First-principles data

GFN1-xTB (tight binding) predicts that AgBrCl (space group P21/m) (+2% uniaxial strain along [010]) (remark: doubtful: it relaxed to a cell whose proportions differ from the given one's by over 8%; without LO-TO splitting) has a top optical phonon of 204 cm⁻¹.

PBE0-1/3 predicts that ScBr$_2$I (space group Cmcm) has a calculated band gap of 3.82 eV.

PET-MAD-S 1.6 (machine-learned potential) predicts that Ba4CaSe5 (space group R-3m) (+2.25% shear strain between [0001] and [1-100]) has an energy relative to the unstrained cell of 1.786 meV/atom and a shear stress of 0.740 GPa.

DFT-PBEsol predicts that Mg2AgAlTe4 (space group I-42m) has an elastic Debye temperature of 183.6 K.

HSE06+D3(BJ) predicts that ScSI (space group R$\bar{3}$m) (constrained to the YSI lattice) has a calculated band gap of 2.82 eV.

DFT (r2SCAN) gives NaInO$_2$ (space group I$\bar{4}$2d) a volume of 15.4 Å³ per atom.

PBEsol on HSE06 bands with spin–orbit coupling gives MgZn$_2$O$_3$ (space group P3m1) (ε$_{biax}$ = +3% in the (0001) plane) an electron mobility at 300 K (mean over directions) of 277.5 cm²/(V s), an electron mobility at 300 K (in the strained plane, on average) of 286.8 cm²/(V s) and an electron mobility at 300 K (normal to the strained plane) of 258.9 cm²/(V s).

OFR2 gives CsRbAuBr (space group F$\bar{4}$3m) (constrained to the CsRbAuI lattice) a calculated band gap of 3.25 eV.